Computed values

Compound, Space group, experimental value, Theory, Remark, E_form [eV per atom]
cubic RbBaRhF6, "F-43m, no. 216", -, SOGGA11, -, -2.46
rhombohedral BaNiGe2, "R-3m, no. 166", -, MACE-MPA-0 (machine-learned potential), -, -0.48
monoclinic Mg4W3TeO16, "C2, no. 5", -, HSE06 hybrid DFT, -, -2.28
trigonal YSnSbO6, "P-31m, no. 162", -, WC, doubtful: it includes the strain energy of another functional's geometry, -2.09
Mg4Pt2InAl, P-6m2, -, r2SCAN meta-GGA, -, -0.66
rhombohedral Ta2NbWC3, "R3m, no. 160", -, vdW-DF-cx, doubtful: it includes the strain energy of another functional's geometry, -0.52
trigonal Ta2W3Mo4, "P-3m1, no. 164", -, SG4, doubtful: it includes the strain energy of another functional's geometry, -0.12
monoclinic ZnInAl10, "C2/m, no. 12", -, HSE06 hybrid DFT, doubtful: it includes the strain energy of another functional's geometry, 0.07
TaAs2, I4/mmm, -, r²SCAN+SOC, doubtful: it includes the strain energy of another functional's geometry, -0.23
orthorhombic Mn8GaGe3, "Amm2, no. 38", -, GGA-PBEsol, -, -0.02
orthorhombic MoNi2, "Cmcm, no. 63", -, SevenNet-0 (machine-learned potential), -, -0.14
monoclinic Si3CSn2, "Cm, no. 8", -, DFT-LDA, doubtful: it includes the strain energy of another functional's geometry, 0.27
orthorhombic Ga6N2As3Sb, "Pmm2, no. 25", -, r²SCAN+SOC, doubtful: it includes the strain energy of another functional's geometry, -0.23
cubic CaLaZnIn, "F-43m, no. 216", -, vdW-DF3-opt1, doubtful: it includes the strain energy of another functional's geometry, -0.44
hexagonal FeNiGe, "P63/mmc, no. 194", -, PET-OMat-S (machine-learned potential), not the ground state, -0.15
monoclinic Cu2CdSnSe3Te, "Cm, no. 8", -, GGA-PBEsol, -, -0.29
monoclinic Nb4MnRuIr6, "C2/m, no. 12", -, PET-OMat-S (machine-learned potential), -, -0.49
rhombohedral ordered ZnS0.5Te0.5, "R3m, no. 160", -, DFT-LDA, doubtful: it includes the strain energy of another functional's geometry, -0.55
cubic dinickel silicide, "Fm-3m, no. 225", "Ni2Si (anti-PbCl2 type, low-temperature form, Pnma): formation enthalpy -132 kJ/mol (298 K)", HSE06 hybrid DFT, doubtful: it includes the strain energy of another functional's geometry, -0.38
orthorhombic Ca2Zn4AlSn3, "C222, no. 21", -, GGA-PBEsol, doubtful: it relaxed to a cell whose proportions differ from the given one's by over 8%, -0.29
NbV5Fe2, I4/mmm, -, MACE-MPA-0 (machine-learned potential), -, -0.04
hexagonal titanium orthosilicate, "P63mc, no. 186", -, HSE06 hybrid DFT, -, -3.09
triclinic Zr8OsRu, "P-1, no. 2", -, r2SCAN meta-GGA, -, -0.27
monoclinic Pb4CdTeSSe3, "Pm, no. 6", -, PET-OMat-S (machine-learned potential), -, -0.50
monoclinic ordered Mg0.5Hg0.5Se, "Cm, no. 8", -, MS1, -, -0.78
tetragonal MgLi2SiSe4, "I-42m, no. 121", -, optB88-vdW, -, -1.07
tetragonal La4PS3, "I4/mmm, no. 139", -, vdW-DF3-opt1, -, -2.20
orthorhombic Pd2Ni3PtSi4, "Amm2, no. 38", -, DFT-LDA, doubtful: it includes the strain energy of another functional's geometry, -0.56
Sn4Ge6S2Te7Se, Pm, -, r2SCAN meta-GGA, doubtful: it includes the strain energy of another functional's geometry, -0.13
monoclinic Ca2ZnGa6, "C2/m, no. 12", -, r²SCAN+D3(BJ), doubtful: it includes the strain energy of another functional's geometry, -0.36
monoclinic CsRbNa4AsP, "C2, no. 5", -, rMS-RPBEl, doubtful: it includes the strain energy of another functional's geometry, -0.30
tetragonal Ti2TaSi2, "P4/mbm, no. 127", -, AM05, doubtful: it includes the strain energy of another functional's geometry, -0.86